According to HSE06, Nb₅B₆ (Cmmm, orthorhombic) (in the setting with a < b) (remark: not checked against measurements) has a ballistic conductance per area (across the (001) plane) of 0.557 ×10¹⁵ S/m², a ballistic conductance per area (across the (100) plane) of 0.608 ×10¹⁵ S/m², a ballistic conductance per area (across the (010) plane) of 0.563 ×10¹⁵ S/m², a ballistic conductance per area (across the (110) plane) of 0.608 ×10¹⁵ S/m², a ballistic conductance per area (across the (101) plane) of 0.572 ×10¹⁵ S/m² and a ballistic conductance per area (across the (011) plane) of 0.556 ×10¹⁵ S/m².
At the r2SCAN level, Ta3B4 (Immm) (remark: not checked against measurements) shows a ballistic conductance per area (across the (111) plane) of 0.722 ×10¹⁵ S/m² and a ballistic conductance per area (mean over all planes) of 0.706 ×10¹⁵ S/m².
At the TASK level, Ca₂Pt₂Cd (Immm, orthorhombic) (remark: not checked against measurements) shows a ballistic conductance per area (across the (111) plane) of 0.557 ×10¹⁵ S/m² and a ballistic conductance per area (mean over all planes) of 0.510 ×10¹⁵ S/m².
According to r2SCAN + SOC, YPt2Si2 (I4/mmm) (remark: not checked against measurements; the lattice has imaginary phonons at 295 K in one or more functionals) has a ballistic conductance per area (across the (001) plane) of 0.665 ×10¹⁵ S/m², a ballistic conductance per area (across the (100) plane) of 0.567 ×10¹⁵ S/m², a ballistic conductance per area (across the (110) plane) of 0.567 ×10¹⁵ S/m², a ballistic conductance per area (across the (101) plane) of 0.600 ×10¹⁵ S/m², a ballistic conductance per area (across the (111) plane) of 0.585 ×10¹⁵ S/m² and a ballistic conductance per area (mean over all planes) of 0.617 ×10¹⁵ S/m².
At the LAK level, Lu2Ni2In (Cmmm) (with the a axis shorter than b) (remark: not checked against measurements) shows a ballistic conductance per area (across the (111) plane) of 0.686 ×10¹⁵ S/m² and a ballistic conductance per area (mean over all planes) of 0.571 ×10¹⁵ S/m².
According to RPBE, Sc3OsC4 (Immm) (remark: not checked against measurements; the lattice has imaginary phonons at 295 K in one or more functionals) has a ballistic conductance per area (across the (111) plane) of 0.459 ×10¹⁵ S/m² and a ballistic conductance per area (mean over all planes) of 0.423 ×10¹⁵ S/m².
At the PBEsol level, CaAu₂ (Imma, orthorhombic) (remark: not checked against measurements) shows a ballistic conductance per area (across the (001) plane) of 0.482 ×10¹⁵ S/m², a ballistic conductance per area (across the (100) plane) of 0.541 ×10¹⁵ S/m², a ballistic conductance per area (across the (010) plane) of 0.391 ×10¹⁵ S/m², a ballistic conductance per area (across the (110) plane) of 0.536 ×10¹⁵ S/m², a ballistic conductance per area (across the (101) plane) of 0.535 ×10¹⁵ S/m² and a ballistic conductance per area (across the (011) plane) of 0.439 ×10¹⁵ S/m².